Ba1 P2 Sc2 (No. 164); r2SCAN+rVV10; EFG V_zz (Ba) -7.46 ×10²¹ V/m²; EFG asymmetry (Ba) 0.08; Ba quadrupolar coupling constant C_Q (absolute value) 42.6 MHz; highest-frequency Ba NQR line 21.3 MHz; EFG V_zz (Sc) -1.24 ×10²¹ V/m²; EFG asymmetry (Sc) 0.70